{"compound": "B2 CoAl", "system": "shear strain of +4.5% between the [001] and [110] directions", "method": "LDA", "lowest zone-centre optic mode frequency (negative when imaginary) [cm-1]": 318.4}
{"compound": "Sc2AsTe", "space_group": "P6_3/mmc", "method": "LDA", "density of states N(E) averaged over approximately EF ± 0.2 eV [states/eV per atom]": 0.549}
{"compound": "VAuGa", "space_group": "P-62m", "method": "PBEsol", "remark": "not the ground state; without LO-TO splitting", "highest phonon wavenumber at q = 0 (without LO–TO splitting) [cm-1]": 228}
{"compound": "AlGaTe2", "space_group": "Cm", "method": "PET-OMat-S+D3(BJ) (machine-learned potential)", "remark": "without LO-TO splitting", "highest phonon wavenumber at q = 0 (without LO–TO splitting) [cm-1]": 372}
{"compound": "GaAlN2", "space_group": "R3m", "method": "PET-OMAD-S (machine-learned potential)", "elastic constant C44 [GPa]": 92.86, "Poisson's ratio (Voigt–Reuss–Hill average)": 0.261, "calculated Vickers hardness (empirical relation) [GPa]": 16.11, "longitudinal wave velocity of the polycrystalline aggregate [km/s]": 8.349, "transverse sound velocity vt of the polycrystalline aggregate [km/s]": 4.748, "Debye temperature from elastic wave velocities [K]": 707.9}
{"compound": "VRu2Zn", "space_group": "P4/mmm", "system": "at 8 gigapascals", "method": "r2SCAN", "average volume per atom [Å^3/atom]": 12.9}
{"compound": "dhcp Pd", "system": "+1.6% [11-20] uniaxial strain", "method": "LAK", "density of states N(E) averaged over approximately EF ± 0.2 eV [states/eV per atom]": 2.186, "average Fermi velocity [10⁵ m/s]": 2.264, "strain-induced change in total energy [meV atom⁻¹]": -0.551, "uniaxial stress (+ tensile, − compressive) [GPa]": -0.540}
{"compound": "Hg4SSe2Te", "space_group": "Pmm2", "system": "fixed Cd4SSe2Te cell", "method": "r2SCAN", "remark": "without LO-TO splitting", "highest phonon wavenumber at q = 0 (without LO–TO splitting) [cm-1]": 228}